According to r²SCAN+rVV10//rev-vdW-DF2, the decomposition of adsorbed AlH₂(hfac) to adsorbed AlH₂ and adsorbed hfac on Ru(0001) (hfac: hexafluoroacetylacetonate) (remark: the same calculation in rev-vdW-DF2 missed its lab check) has an intrinsic activation energy of the surface step, from the adsorbed reactant of 1.27 eV and a transition-state energy referenced to the vapour-phase reactant of -3.28 eV. According to r²SCAN+rVV10//rev-vdW-DF2, the reaction MoH2(Cp)* → MoH2* + (Cp)* on Mo(321) (remark: the same calculation in rev-vdW-DF2 missed its lab check; the barrier may be far too high, as the path may not begin at the reactant's lowest pose; DFT didn't follow the whole path) has an intrinsic activation energy of the surface step, from the adsorbed reactant of 1.48 eV.